Calculated properties

[DFT (r2SCAN)] InGaZnO4 (amorphous, low density, 5.24 g/cm³), O atom (bonded to 2 In and 1 Ga; 3.54 Å from the defect) at an O vacancy holding two H (charge +2; as one H on metal and a hydroxyl; the missing O was bonded to 2 Ga and 2 Zn; nearest metals Ga at 1.8 Å, Ga at 1.9 Å, Zn at 2.6 Å, Zn at 3.4 Å and Zn at 3.6 Å) (remark: not checked against measurements; a learned potential made the glass; includes a lasting rearrangement of the glass; without the cell's charged background, about 0.2 eV higher per unit of positive charge; with the core hole its sign may differ): initial-state O 1s core-level binding energy shift relative to the O average in the defect-free film = 0.23 eV, initial-state O 1s core-level binding energy shift relative to the same atom in the defect-free structure = -0.03 eV
[DFT (r2SCAN)] non-crystalline In–Ga–Zn oxide with [In]:[Ga]:[Zn] = 1:2:1, O atom (of a hydroxyl; neighbours In at 2.06 Å (which has 6 O), In at 2.17 Å (6 O); H at 0.985 Å; 0.98 Å from the defect) at interstitial H (charge -1; as a hydroxyl; nearest metals In at 2.5 Å, In at 2.6 Å, In at 2.6 Å, Ga at 2.9 Å and In at 3.0 Å) (remark: not checked against measurements; a learned potential made the glass; it may ionize in a larger cell; metals trap two of the electrons, and in HSE06 such forms are almost never as stable as charge +1; includes a lasting rearrangement of the glass; without the cell's charged background, about 0.2 eV higher per unit of positive charge; with the core hole its sign may differ): initial-state O 1s core-level binding energy shift relative to the O average in the defect-free film = 0.00 eV, initial-state O 1s core-level binding energy shift relative to the same atom in the defect-free structure = 0.03 eV
[DFT (r2SCAN)] non-crystalline In–Ga–Zn oxide with [In]:[Ga]:[Zn] = 2:1:2, O atom (bonded to 1 In and 2 Ga; 2.96 Å from the defect) at an O vacancy holding one H (charge -1; as H on metal; the missing O was bonded to 1 In, 1 Ga and 1 Zn; nearest metals Ga at 1.9 Å, Zn at 1.9 Å, In at 2.2 Å, In at 3.5 Å and Ga at 3.5 Å) (remark: not checked against measurements; a learned potential made the glass; it may ionize in a larger cell; metals trap two of the electrons, and in HSE06 such forms are almost never as stable as charge +1; without the cell's charged background, about 0.2 eV higher per unit of positive charge; with the core hole its sign may differ): initial-state O 1s core-level binding energy shift relative to the O average in the defect-free film = 0.21 eV, initial-state O 1s core-level binding energy shift relative to the same atom in the defect-free structure = 0.06 eV
[DFT (r2SCAN)] non-crystalline In–Ga–Zn oxide with [In]:[Ga]:[Zn] = 4:2:3, O atom (bonded to 3 In and 1 Zn; 3.09 Å from the defect) at an O vacancy (charge +2; the missing O was bonded to 2 In and 2 Ga; nearest metals Ga at 2.3 Å, In at 2.3 Å, Ga at 2.6 Å, In at 2.6 Å and In at 3.4 Å) (remark: not checked against measurements; a learned potential made the glass; without the cell's charged background, about 0.2 eV higher per unit of positive charge; with the core hole its sign may differ): initial-state O 1s core-level binding energy shift relative to the O average in the defect-free film = 0.01 eV, initial-state O 1s core-level binding energy shift relative to the same atom in the defect-free structure = 0.22 eV
[DFT (r2SCAN)] amorphous In-Ga mixed oxide with a molar In-to-Ga ratio of 1:1, O atom (bonded to 1 In and 2 Ga; 3.75 Å from the defect) at interstitial H (charge -1; as a hydroxyl; nearest metals Ga at 2.3 Å, In at 2.5 Å, In at 2.8 Å, In at 3.1 Å and In at 3.4 Å) (remark: not checked against measurements; a learned potential made the glass; metals trap two of the electrons, and in HSE06 such forms are almost never as stable as charge +1; includes a lasting rearrangement of the glass; without the cell's charged background, about 0.2 eV higher per unit of positive charge; with the core hole its sign may differ): initial-state O 1s core-level binding energy shift relative to the O average in the defect-free film = -0.24 eV, initial-state O 1s core-level binding energy shift relative to the same atom in the defect-free structure = -0.52 eV
[DFT (r2SCAN)] amorphous Ga-Zn mixed oxide with a molar Ga-to-Zn ratio of 5:1, O atom (bonded to 3 Ga; 3.54 Å from the defect) at an O vacancy holding one H (charge +1; as H on metal; the missing O was bonded to 3 Ga; nearest metals Ga at 1.8 Å, Ga at 2.2 Å, Ga at 2.4 Å, Ga at 3.3 Å and Ga at 3.5 Å) (remark: not checked against measurements; a learned potential made the glass; without the cell's charged background, about 0.2 eV higher per unit of positive charge; with the core hole its sign may differ): initial-state O 1s core-level binding energy shift relative to the O average in the defect-free film = 0.40 eV, initial-state O 1s core-level binding energy shift relative to the same atom in the defect-free structure = 0.04 eV